[r2SCAN+D3(BJ)] GaTe, sheet (remark: doubtful): harmonic mean of the directional hole effective masses = 2.103 m0
[SevenNet-l3i5 (machine-learned potential)] Li2TaNbO6 in P4/m (remark: without LO-TO splitting): highest-frequency Γ mode without LO–TO splitting = 859 1/cm
[DFT (r2SCAN)] monoclinic Co2PdFe in #11, -2.25% biaxial strain parallel to (001): near-Fermi-level density of states (DOS, window half-width ≈ 0.2 eV) = 0.816 states/eV per atom, spin polarization near EF = -69.36 %, largest on-site spin moment = 2.899 Bohr magnetons
[WC+SOC] cubic TiSe in #221: near-Fermi-level density of states (DOS, window half-width ≈ 0.4 eV) = 0.613 states/eV per atom
[DFT (PBE)] cubic HgAl2Se4 in #227: Poisson's ratio (Voigt–Reuss–Hill average) = 0.325, speed of sound (longitudinal, polycrystalline) = 4.081 km/s, polycrystalline transverse sound velocity = 2.077 km/s, Debye temperature ΘD from the average sound velocity = 241.1 K
[DFT (PBEsol)] hexagonal CrFePd2P2 in #189, with the lattice vectors of CrFeNi2P2: net spin moment = 0.52 μ_B/atom
[DFT (PBE)] tetragonal GeWO5 in #107: mean atomic volume = 16.6 Å³ per atom
[DFT (r2SCAN)] trigonal ordered CuGa0.5Al0.5O2 in #164, biaxially strained by +3% in the (0001) plane, cell otherwise fixed (remark: without LO-TO splitting): highest-frequency Γ mode without LO–TO splitting = 753 1/cm